DFT results

## ScGa2AlO6 (R3)
HSE06 results
calculated band gap: 6.0 eV